DFT results

We ran transition-state theory on optB88-vdW//r2SCAN+rVV10 on the reaction O-[C4H11Si]* + MoCl5 → O-MoCl4* + [C4H11Si]Cl at a full inhibitor layer of butylsilane (bound by SiH3(nBu) + H* → SiC4H11* + H2; 2.7 per nm²) on amorphous Al2O3 with 7.2 OH per 100 Å² of surface (cell footprint 1.11 nm², gas pressure set to 10 Pa) (remark: not checked against measurements; an unconfirmed saddle; one patch of a glass that a learned potential made; the separated products may be too high; the slab has a lower form; with estimated vibrations) and found that its log10 of the net rate per site in s⁻¹, ignoring competing reactions (250 °C) is 2.0, its log10 of the net rate per site in s⁻¹, ignoring competing reactions (400 °C) is 1.2 and its log10 of the net rate per site in s⁻¹, ignoring competing reactions (550 °C) is 0.7. When the reaction O-H* + GeH4 → O-GeH3* + H2 on methylated a-SiO2 representing SiOCH, with surface densities of 2.8 nm⁻² for Si-CH3 and 1.4 nm⁻² for OH (cell footprint 1.45 nm², gas pressure set to 10 Pa) is calculated with transition-state theory on rev-vdW-DF2//r2SCAN+rVV10 (remark: this method missed its lab check on sticking probabilities; one patch of a glass that a learned potential made; the slab may have a lower form), the log10 of the net rate per site in s⁻¹, ignoring competing reactions (150 °C) is -17.7, the log10 of the net rate per site in s⁻¹, ignoring competing reactions (250 °C) is -14.0, the log10 of the net rate per site in s⁻¹, ignoring competing reactions (350 °C) is -11.5 and the log10 of the net rate per site in s⁻¹, ignoring competing reactions (450 °C) is -9.6. When the reaction aniline → C6H6N* + H* (by C-H scission) on clean (10-10) facet of Ru (cell footprint 0.92 nm², gas pressure set to 10 Pa) is calculated with transition-state theory on optB88-vdW//r2SCAN+rVV10 (remark: r2SCAN+rVV10 missed its lab check on sticking probabilities; assumes that the H is carried off; its electronic state is in doubt; r2SCAN+rVV10's magnetism here may be an artefact), the log10 of the net rate per site in s⁻¹, ignoring competing reactions (150 °C) is 4.4, the log10 of the net rate per site in s⁻¹, ignoring competing reactions (250 °C) is 4.4, the log10 of the net rate per site in s⁻¹, ignoring competing reactions (350 °C) is 4.3 and the log10 of the net rate per site in s⁻¹, ignoring competing reactions (450 °C) is 4.3. We ran transition-state theory on HSE06-D3(BJ)//r2SCAN+rVV10 on the reaction N-H* + Hf(OtBu)4 → N-Hf(OtBu)3* + tBuOH (Hf(OtBu)4 = tetrakis(tert-butoxo)hafnium) at a full inhibitor layer of acetic acid (bound by AcOH + NH2* → C2H3O2* + NH3; 4.3 per nm²) on amorphous Si3N4 with 4.3×10¹⁴ cm⁻² NH2 and 4.3×10¹⁴ cm⁻² NH (cell footprint 1.16 nm², gas pressure set to 10 Pa) (remark: not checked against measurements; crowded by its periodic images; from a constrained structure, not a true saddle; its edge-sharing tetrahedra may be unusually reactive; one patch of a glass that a learned potential made; the slab has a lower form; with estimated vibrations) and found that its log10 of the net rate per site in s⁻¹, ignoring competing reactions (150 °C) is -28.9, its log10 of the net rate per site in s⁻¹, ignoring competing reactions (250 °C) is -24.7 and its log10 of the net rate per site in s⁻¹, ignoring competing reactions (350 °C) is -21.9. We ran transition-state theory on r2SCAN+rVV10 on the reaction Hf(NMe2)4 → C8H23HfN4* + H* (by C-H scission; Hf(NMe2)4 = tetrakis(dimethylamido)hafnium) at a full inhibitor layer of butanoic acid (bound by nPrCOOH → C4H7O* + O* + ½ H2; 4.0 per nm²) on clean (110) facet of W (cell footprint 1.48 nm², gas pressure set to 10 Pa) (remark: not checked against measurements; a product has no bond to the surface, and might desorb; an unconfirmed saddle; assumes that the H is carried off; with estimated vibrations) and found that its log10 of the net rate per site in s⁻¹, ignoring competing reactions (150 °C) is -4.1, its log10 of the net rate per site in s⁻¹, ignoring competing reactions (250 °C) is -4.6 and its log10 of the net rate per site in s⁻¹, ignoring competing reactions (350 °C) is -4.9. When the reaction O-[C6H11]* + Ru(EtCp)2 → O-Ru(EtCp)* + [C6H11]EtCp (Ru(EtCp)2 = bis(ethylcyclopentadienyl)ruthenium) at a full inhibitor layer of 3-hexyne (bound by hexyne + H* → C6H11*; 2.5 per nm²) on amorphous HfO2 with 6.7 OH per 100 Å² of surface (cell footprint 1.19 nm², gas pressure set to 10 Pa) is calculated with transition-state theory on ωB97M-V//r2SCAN+rVV10 (remark: not checked against measurements; an unconfirmed saddle; one patch of a glass that a learned potential made; the separated products may be too high; with estimated vibrations), the log10 of the net rate per site in s⁻¹, ignoring competing reactions (150 °C) is -39.0, the log10 of the net rate per site in s⁻¹, ignoring competing reactions (250 °C) is -31.9 and the log10 of the net rate per site in s⁻¹, ignoring competing reactions (350 °C) is -27.1. We ran transition-state theory on rev-vdW-DF2//r2SCAN+rVV10 on the reaction RuO4 → RuO2* + O* + O* (in which further bonds part too) on bare TiN(100) (1.16 nm² cell, gas at 10 Pa) (remark: this method missed its lab check on sticking probabilities; a higher saddle may lie on the way; a structure isn't fully relaxed; other bonds change too; the adsorbed molecule has a nearly broken bond; the product can fall back, so it assumes a further step that takes 1 s) and found that its log10 of the net rate per site in s⁻¹, ignoring competing reactions (150 °C) is -9.6, its log10 of the net rate per site in s⁻¹, ignoring competing reactions (250 °C) is -7.7, its log10 of the net rate per site in s⁻¹, ignoring competing reactions (350 °C) is -6.3 and its log10 of the net rate per site in s⁻¹, ignoring competing reactions (450 °C) is -5.4. When the reaction [C6H6N]* + Mo(NtBu)2(NMe2)2 → NMe2* + [C6H6N]Mo(NtBu)2(NMe2)* (Mo(NtBu)2(NMe2)2 = bis(tert-butylimido)bis(dimethylamido)molybdenum) at a full inhibitor layer of aniline (bound by aniline → C6H6N* + ½ H2; 2.6 per nm²), less one molecule per cell, on clean (110) facet of Mo (cell footprint 1.54 nm², gas pressure set to 10 Pa) is calculated with transition-state theory on r2SCAN+rVV10 (remark: not checked against measurements; an unconfirmed saddle; the product can fall back, so it assumes a further step that takes 1 s; with estimated vibrations), the log10 of the net rate per site in s⁻¹, ignoring competing reactions (150 °C) is 1.9, the log10 of the net rate per site in s⁻¹, ignoring competing reactions (250 °C) is -2.2 and the log10 of the net rate per site in s⁻¹, ignoring competing reactions (350 °C) is -4.9. When the reaction Hf(OtBu)4 → C16H35HfO4* + H* (by C-H scission; Hf(OtBu)4 = tetrakis(tert-butoxo)hafnium) at a full inhibitor layer of acetylacetone (enol) (bound by Hacac → C5H7O2* + ½ H2; 2.7 per nm²), less one molecule per cell, on bare Cu(111) (1.48 nm² cell, gas at 10 Pa) is calculated with transition-state theory on r2SCAN+rVV10 (remark: not checked against measurements; assumes that the H is carried off; the inhibitors move aside, over an unknown barrier; with estimated vibrations), the log10 of the net rate per site in s⁻¹, ignoring competing reactions (150 °C) is -8.9, the log10 of the net rate per site in s⁻¹, ignoring competing reactions (250 °C) is -8.2 and the log10 of the net rate per site in s⁻¹, ignoring competing reactions (350 °C) is -7.8. We ran transition-state theory on rev-vdW-DF2//r2SCAN+rVV10 on the reaction [C4H7O]* + Ru(EtCp)2 → EtCp* + [C4H7O]Ru(EtCp)* (Ru(EtCp)2 = bis(ethylcyclopentadienyl)ruthenium) at a full inhibitor layer of butanal (bound by butanal → C4H7O* + ½ H2; 6.1 per nm²) on clean (0001) facet of Co (cell footprint 1.47 nm², gas pressure set to 10 Pa) (remark: not checked against measurements; a structure isn't fully relaxed; a surface atom is drawn up, over an unknown barrier; from a constrained structure, not a true saddle; the final products' energy is unknown; with estimated vibrations) and found that its log10 of the net rate per site in s⁻¹, ignoring competing reactions (150 °C) is -101.6, its log10 of the net rate per site in s⁻¹, ignoring competing reactions (250 °C) is -82.4 and its log10 of the net rate per site in s⁻¹, ignoring competing reactions (350 °C) is -69.4.